Calculated properties

Q: What does DFT (PBEsol) give for K4InI4Br in #8?
A: The cell volume per atom is 40.9 Å³ per atom.

Task: estimate the PET-OMAD-S (machine-learned potential) result for Ir2Au5 in C2/m (remark: without LO-TO splitting).
Answer: top zone-centre optical mode 166 1/cm

Q: What does hybrid DFT (HSE06) give for ScZrIr2 in #123?
A: The lowest optical phonon frequency at Γ (imaginary shown as negative) is 76.39 1/cm.

Q: What does DFT (r2SCAN) give for ordered Cs2MgPbAs1.5P0.5 in #42?
A: The cell volume per atom is 34.6 Å³ per atom.

Q: What does DFT (r2SCAN) give for CsCa2TaO5 in #71?
A: The lowest optical phonon frequency at Γ (imaginary shown as negative) is 87.53 1/cm, the average high-frequency dielectric constant is 3.906 and the orientationally averaged refractive index in the long-wavelength limit is 1.976.

Q: What does HISS give for BeZnSnPbSb4 in #82 (remark: doubtful)?
A: The calculated bandgap is 0.29 eV.

Q: What does HSE06+BSE give for tausonite (SrTiO3) (sheared by +1.12% between the [110] and [001] axes)?
A: The 589 nm refractive index with excitonic contributions included is 2.522.
Experimentally, unstrained SrTiO3 (Pm-3m) has a refractive index of 2.417 (at 580 nm).

Q: What does PET-OMat-S (machine-learned potential) give for ordered In0.2Al0.8P0.4Sb0.6 in #8?
A: The cell volume per atom is 26.9 Å³ per atom.